Calculated properties

| Formula | Space group | System | Theory | Remark | Result |
|---|---|---|---|---|---|
| Y5ScAl4(110) surface | P4/mmm | 5.0 Å thick film | BEEF-vdW | doubtful: it includes the strain energy of another functional's geometry | surface formation energy 1.15 J/m² |
| BaCu4As2 | R-3m | neutral Ba vacancy, periodic cell with 28 atoms | PBEsol | - | DOS within ~0.4 eV of EF 0.277 states/eV per atom |
| Ti3In(111) surface | Pm-3m | 4.7 Å thick film | HSE03 | doubtful: it includes the strain energy of another functional's geometry | surface formation energy 1.76 J/m² |
| Ba2IrBiO6 | P-1 | - | PBEsol | - | net spin moment 0.20 μB/atom |
| Hf2CSi(11-20) surface | P63/mmc | 4.9 Å thick film | HISS | doubtful: it includes the strain energy of another functional's geometry | surface formation energy 2.48 J/m² |
| ZrNb2MoS8 | Imm2 | neutral S vacancy (site 4 of 4), periodic cell with 24 atoms | r2SCAN+D3(BJ) | doubtful: a missing or small moment may come from starting with too little spin, or none | total spin magnetic moment of the cell 0.085 Bohr magnetons; max. atomic spin moment ms 0.183 Bohr magnetons |
| Co3CuAu4In4 | P2/m | - | PET-OMat-S (machine-learned potential) | - | S-wave velocity of the polycrystalline material 1.935 km s⁻¹; elastic Debye temperature θD 241.1 K |
| Zr5Sc3Pb8 | Cm | - | r²SCAN | - | average volume per atom 24.8 Å³ per atom |